When the Zn–Sn pair (neutral atoms, isolated) (lowest-energy state found, zero impact parameter, as a function of c.m. collision energy) is calculated with scalar-relativistic Hartree-Fock (remark: not checked against measurements), the distance of closest approach at 1000 eV is 0.632 Å and the distance of closest approach at 3000 eV is 0.4557 Å.
We ran scalar-relativistic MP2 on the C–Co pair (neutral atoms, isolated) (lowest-energy state found, zero impact parameter, as a function of c.m. collision energy) (remark: not checked against measurements; far from CCSD(T), as second order isn't enough) and found that its distance of closest approach at 1 eV is 1.114 Å, its distance of closest approach at 3 eV is 1.082 Å and its distance of closest approach at 10 eV is 0.996 Å.